Simulation summary

formula & symmetry & system & method & remark & result \\
\hline
Cr3Si-type Nb$_{3}$Sb & - & +2.4% equibiaxial strain in (110) & hybrid DFT (HSE06) & - & electronic DOS in a window of about ±0.2 eV centered on the Fermi energy 0.320 states/eV per atom; strain energy 20.70 meV atom⁻¹; average in-plane stress (σ$_{xx}$ + σ$_{yy}$)/2 (tensile > 0) 7.206 GPa \\
CdHgS$_{2}$ & Pmc2$_{1}$ & - & hybrid DFT (HSE06) & - & E$_{f}$ -0.48 eV per atom \\
YSi2TaO8 & I-4m2 & - & DFT (r2SCAN) & - & crystal density 5.707 g/cm^3; mean nearest-neighbour distance 1.715 Å; lattice parameter a 6.671 Å; c-axis lattice parameter 5.938 Å; average distance from the Y site to its 8 nearest neighbors 2.285 Å \\
Be$_{2}$CdSe$_{3}$ & Cc & - & hybrid DFT (HSE06) & - & mean atomic volume 20.4 Å^3/atom \\
beta-Cu$_{2}$HgI$_{4}$ & I$\bar{4}$2m & - & HISS & - & ω$_{max}$(Γ) of the simulation cell 130.0 cm-1 \\
Cd3MnSe4 & R3m & - & HSE12s & not the ground state & elastic constant C$_{33}$ 82.47 GPa; elastic constant C$_{44}$ 14.47 GPa; maximum spin magnetic moment on a single atom 4.667 Bohr magnetons; Poisson's ratio ν$_{H}$ in the Hill approximation 0.354; aggregate compressional wave velocity V$_{P}$ 3.770 km s⁻¹; polycrystalline shear wave velocity 1.794 km s⁻¹ \\
CoGe$_{4}$ & Ccce & - & TM & doubtful: it includes the strain energy of another functional's geometry & E$_{f}$ -0.12 eV per atom \\
V$_{4}$GaSn & P4/mmm & keeping the V$_{4}$GaGe lattice & DFT (r2SCAN) & - & lowest zone-centre optic mode frequency (negative when imaginary) 129.3 cm-1 \\